Computed values

Mg2PbO4 in Fd-3m by LDA -> mean electron mass 0.12 m_e
BiSbSe2Te in Cm by vdW-DF3-opt1 (remark: doubtful: the gap is so narrow that the bands may be inverted) -> mean electron mass 0.14 m_e
Cd2Sn2AsP2Sb in C2 by r2SCAN (remark: doubtful: the gap is so narrow that the bands may be inverted) -> mean electron mass 0.02 m_e
potassium yttrium thallium iodide (K2YTlI6) in R3 by r2SCAN -> mean electron mass 0.88 m_e
MgLuNO in P4/mmm by r²SCAN+rVV10 -> mean electron mass 0.23 m_e
YAlV2O8 in I-4 by r2SCAN (remark: doubtful) -> mean electron mass 4.51 m_e
titanium rhodium phosphide (TiRhP) in F-43m by vdW-DF -> mean electron mass 0.63 m_e
AuGaSiSe4 in I-4 by PBEsol -> mean electron mass 0.14 m_e
PbGe3O8 in R-3 by PBEsol -> mean electron mass 0.13 m_e
ordered Mg0.5Zn0.5O in R3m by LDA -> mean electron mass 0.25 m_e
beryllium lithium vanadium oxide (BeLiVO4) in I-4 by LDA+U -> mean electron mass 3.63 m_e
Ca2FeH6 in Fm-3m by LDA -> mean electron mass 0.95 m_e
strontium mercury fluoride (SrHg3F8) in Pm-3m by LDA -> mean electron mass 0.39 m_e
magnesium scandium gallium oxide (MgScGaO4) in Imma by PBEsol -> mean electron mass 0.40 m_e
cesium mercury telluride (Cs2HgTe2) in I4/mmm by PBEsol -> mean electron mass 0.40 m_e
Pb3ZnSTeSe2 in Amm2 by PBEsol (remark: doubtful: it relaxed to a cell whose proportions differ from the given one's by over 8%) -> mean electron mass 0.20 m_e
ordered Cd0.5Zn0.5Al2O4 in R3m by optPBE-vdW -> mean electron mass 0.32 m_e
InAlCl6 in C2 by BEEF-vdW -> mean electron mass 0.91 m_e
ordered Sc0.4In0.4Ga0.2N in R-3m by PBEsol -> mean electron mass 0.45 m_e
HgZn4Te3S2 in P1 by LDA -> mean electron mass 0.08 m_e
ordered Mg0.5Cd0.25Zn0.25Se in P-4m2 by PBEsol+U -> mean electron mass 0.14 m_e
BiAsTe3 in Cm by rVV10 -> mean electron mass 0.18 m_e
ordered FrCl0.25Br0.75 in Pm-3m by vdW-DF2 -> mean electron mass 0.34 m_e
beryllium zinc bromide (BeZnBr4) in I222 by TASK -> mean electron mass 0.90 m_e
Na2BaSiSe4 in I-42m by mBEEF -> mean electron mass 0.47 m_e
barium cadmium oxide (BaCdO2) in R-3m by mBJ -> mean electron mass 0.38 m_e
lutetium scandium oxide (LuSc3O6) in R-3 by PBEsol -> mean electron mass 1.33 m_e
ordered Mg0.4Hg0.2Zn0.4S in R3m by AM05 -> mean electron mass 0.19 m_e
lanthanum cobalt oxide (La6CoO12) in R-3 by r2SCAN (remark: doubtful: the gap is so narrow that the bands may be inverted) -> mean electron mass 3.98 m_e
ordered BaTe0.2Se0.8 in Immm by PBEsol (remark: doubtful) -> mean electron mass 0.40 m_e
ordered ZnS0.2Te0.8 in R3m by r2SCAN -> mean electron mass 0.17 m_e
strontium zinc oxide (SrZn2O3) in Immm by PBEsol+D3 -> mean electron mass 0.27 m_e